Calculated properties

r2SCAN+rVV10 predicts that Sb<sub>2</sub>TeS<sub>2</sub> [#166] (remark: has imaginary modes) has a lowest phonon frequency ω<sub>min</sub> (imaginary shown as negative) of -64 cm-1 and an upper limit of the phonon spectrum of 261 cm-1.
r2SCAN meta-GGA predicts that La2MgSnO6 [R-3] (remark: has imaginary modes) has a lowest phonon frequency ω<sub>min</sub> (imaginary shown as negative) of -30 cm-1 and an upper limit of the phonon spectrum of 686 cm-1.
r2SCAN+rVV10 gives Sr<sub>2</sub>GeS<sub>4</sub> [#11] (remark: has imaginary modes) a lowest phonon frequency ω<sub>min</sub> (imaginary shown as negative) of -43 cm-1, an upper limit of the phonon spectrum of 438 cm-1 and a maximum ω<sub>LO</sub>(Γ) of 438 cm-1.
r2SCAN+U gives A-site-ordered perovskite LuCu<sub>3</sub>Fe<sub>4</sub>O<sub>12</sub> (remark: has imaginary modes) a lowest phonon frequency ω<sub>min</sub> (imaginary shown as negative) of -17 cm-1, an upper limit of the phonon spectrum of 646 cm-1 and a maximum ω<sub>LO</sub>(Γ) of 615 cm-1.
r2SCAN meta-GGA gives Y<sub>4</sub>CrOS<sub>6</sub> [#31] (remark: has imaginary modes) a lowest phonon frequency ω<sub>min</sub> (imaginary shown as negative) of -79 cm-1, an upper limit of the phonon spectrum of 464 cm-1 and a maximum ω<sub>LO</sub>(Γ) of 462 cm-1.
r2SCAN meta-GGA gives MgPdRh<sub>2</sub>O<sub>6</sub> [#65] (remark: has imaginary modes) a lowest phonon frequency ω<sub>min</sub> (imaginary shown as negative) of -228 cm-1.
r2SCAN meta-GGA predicts that hexagonal thulium(III) hydride [#165] (remark: has imaginary modes) has a lowest phonon frequency ω<sub>min</sub> (imaginary shown as negative) of -279 cm-1.
r2SCAN meta-GGA predicts that Ca<sub>8</sub>Sb<sub>4</sub>H<sub>2</sub>O [#139] (remark: has imaginary modes) has a lowest phonon frequency ω<sub>min</sub> (imaginary shown as negative) of -63 cm-1, an upper limit of the phonon spectrum of 1065 cm-1 and a maximum ω<sub>LO</sub>(Γ) of 1065 cm-1.
r2SCAN+rVV10 gives SnTe<sub>2</sub>S<sub>6</sub> [#12] (remark: has imaginary modes) a lowest phonon frequency ω<sub>min</sub> (imaginary shown as negative) of -82 cm-1, an upper limit of the phonon spectrum of 334 cm-1 and a maximum ω<sub>LO</sub>(Γ) of 332 cm-1.
r2SCAN meta-GGA predicts that K<sub>3</sub>Nd(PO<sub>4</sub>)<sub>2</sub> [#11] (remark: has imaginary modes) has a lowest phonon frequency ω<sub>min</sub> (imaginary shown as negative) of -57 cm-1, an upper limit of the phonon spectrum of 1124 cm-1 and a maximum ω<sub>LO</sub>(Γ) of 1124 cm-1.
r2SCAN meta-GGA predicts that Bi6MoO12 [R-3] (remark: has imaginary modes) has a lowest phonon frequency ω<sub>min</sub> (imaginary shown as negative) of -26 cm-1 and an upper limit of the phonon spectrum of 777 cm-1.
r2SCAN+rVV10 predicts that double perovskite Cs<sub>2</sub>KTbCl<sub>6</sub> (remark: has imaginary modes) has a lowest phonon frequency ω<sub>min</sub> (imaginary shown as negative) of -43 cm-1, an upper limit of the phonon spectrum of 308 cm-1 and a maximum ω<sub>LO</sub>(Γ) of 300 cm-1.
r2SCAN+rVV10 gives C10H14N8NiO2 [C2/m] (remark: has imaginary modes) a lowest phonon frequency ω<sub>min</sub> (imaginary shown as negative) of -48 cm-1 and an upper limit of the phonon spectrum of 3168 cm-1.
r2SCAN+U predicts that BaMnMoO<sub>6</sub> [#149] (remark: has imaginary modes) has a lowest phonon frequency ω<sub>min</sub> (imaginary shown as negative) of -14 cm-1 and an upper limit of the phonon spectrum of 768 cm-1.
r2SCAN meta-GGA gives NaCuZrS<sub>3</sub> [#63] (remark: has imaginary modes) a lowest phonon frequency ω<sub>min</sub> (imaginary shown as negative) of -13 cm-1, an upper limit of the phonon spectrum of 342 cm-1 and a maximum ω<sub>LO</sub>(Γ) of 341 cm-1.
r2SCAN+rVV10 gives KBr2F8 [C2/m] (remark: has imaginary modes) a lowest phonon frequency ω<sub>min</sub> (imaginary shown as negative) of -46 cm-1.